At the r2SCAN+rVV10 level, C$_8$H$_4$O$_4$Sn in C2 shows a main component V$_{zz}$ of the EFG tensor at Sn of -20.8 ×10²¹ V/m² and an asymmetry parameter η of the Sn EFG tensor of 0.39.
According to r²SCAN, Ca2 Pt2 Sb1 in C2/c has a main component V$_{zz}$ of the EFG tensor at Ca of 2.14 ×10²¹ V/m², an asymmetry parameter η of the Ca EFG tensor of 0.91, a modulus of the calcium nuclear quadrupole coupling e²Qq/h of 2.11 MHz, a Ca NQR frequency ν$_{NQR}$ (highest line) of 0.411 MHz, a main component V$_{zz}$ of the EFG tensor at Sb of 10.1 ×10²¹ V/m² and an asymmetry parameter η of the Sb EFG tensor of 0.72.
At the r²SCAN level, Fe1 Mn1 Rh6 in P4/mmm shows a main component V$_{zz}$ of the EFG tensor at Mn of -0.54 ×10²¹ V/m², an asymmetry parameter η of the Mn EFG tensor of 0.00, a modulus of the manganese nuclear quadrupole coupling e²Qq/h of 4.28 MHz, a Mn NQR frequency ν$_{NQR}$ (highest line) of 1.29 MHz, a main component V$_{zz}$ of the EFG tensor at Fe of -1.01 ×10²¹ V/m² and an asymmetry parameter η of the Fe EFG tensor of 0.00.
According to r²SCAN, Ag5 Mg1 Pd6 in Cmmm has a main component V$_{zz}$ of the EFG tensor at Mg of -0.39 ×10²¹ V/m², an asymmetry parameter η of the Mg EFG tensor of 0.49, a modulus of the magnesium nuclear quadrupole coupling e²Qq/h of 1.88 MHz and a Mg NQR frequency ν$_{NQR}$ (highest line) of 0.542 MHz.
According to r2SCAN+rVV10, Cs1 Cu1 Np1 Se3 in Cmcm has a main component V$_{zz}$ of the EFG tensor at Cs of 5.94 ×10²¹ V/m², an asymmetry parameter η of the Cs EFG tensor of 0.73, a modulus of the cesium nuclear quadrupole coupling e²Qq/h of 0.492 MHz, a Cs NQR frequency ν$_{NQR}$ (highest line) of 0.100 MHz, a main component V$_{zz}$ of the EFG tensor at Cu of -0.61 ×10²¹ V/m² and an asymmetry parameter η of the Cu EFG tensor of 0.50.
At the r2SCAN+rVV10 level, LaY2Sb3 in Immm shows a main component V$_{zz}$ of the EFG tensor at La of -2.47 ×10²¹ V/m², an asymmetry parameter η of the La EFG tensor of 0.28, a modulus of the lanthanum nuclear quadrupole coupling e²Qq/h of 12.3 MHz, a La NQR frequency ν$_{NQR}$ (highest line) of 2.62 MHz, a main component V$_{zz}$ of the EFG tensor at Y of 1.22 ×10²¹ V/m² and an asymmetry parameter η of the Y EFG tensor of 0.10.
At the r²SCAN level, Co1 Ge1 Ti4 in P4/mcc shows a main component V$_{zz}$ of the EFG tensor at Ti of 1.96 ×10²¹ V/m², an asymmetry parameter η of the Ti EFG tensor of 0.24, a modulus of the titanium nuclear quadrupole coupling e²Qq/h of 11.7 MHz, a Ti NQR frequency ν$_{NQR}$ (highest line) of 2.49 MHz, a main component V$_{zz}$ of the EFG tensor at Co of -2.62 ×10²¹ V/m² and an asymmetry parameter η of the Co EFG tensor of 0.00.
According to r²SCAN, YMoSi in Pnma has a main component V$_{zz}$ of the EFG tensor at Si of 0.55 ×10²¹ V/m² and an asymmetry parameter η of the Si EFG tensor of 0.60.
At the r²SCAN level, Ni1 Sb4 Sn1 Ti10 in I422 shows a main component V$_{zz}$ of the EFG tensor at Sb of 12.6 ×10²¹ V/m², an asymmetry parameter η of the Sb EFG tensor of 0.70, a modulus of the antimony nuclear quadrupole coupling e²Qq/h of 165 MHz and a Sb NQR frequency ν$_{NQR}$ (highest line) of 45.9 MHz.
At the r²SCAN level, Ag3 F7 Mg1 in C2/m shows a main component V$_{zz}$ of the EFG tensor at Mg of 1.09 ×10²¹ V/m², an asymmetry parameter η of the Mg EFG tensor of 0.14, a modulus of the magnesium nuclear quadrupole coupling e²Qq/h of 5.26 MHz and a Mg NQR frequency ν$_{NQR}$ (highest line) of 1.57 MHz.
According to r2SCAN+U, CuFeF6 in R-3 has a main component V$_{zz}$ of the EFG tensor at Cu of -0.097 ×10²¹ V/m², an asymmetry parameter η of the Cu EFG tensor of 0.00, a modulus of the copper nuclear quadrupole coupling e²Qq/h of 0.516 MHz, a Cu NQR frequency ν$_{NQR}$ (highest line) of 0.258 MHz, a main component V$_{zz}$ of the EFG tensor at Fe of -0.59 ×10²¹ V/m² and an asymmetry parameter η of the Fe EFG tensor of 0.00.
At the r²SCAN level, Rh1 Sc1 Si3 in Cmmm shows a main component V$_{zz}$ of the EFG tensor at Sc of 1.80 ×10²¹ V/m², an asymmetry parameter η of the Sc EFG tensor of 0.18, a modulus of the scandium nuclear quadrupole coupling e²Qq/h of 9.56 MHz, a Sc NQR frequency ν$_{NQR}$ (highest line) of 2.04 MHz, a main component V$_{zz}$ of the EFG tensor at Rh of -6.05 ×10²¹ V/m² and an asymmetry parameter η of the Rh EFG tensor of 0.28.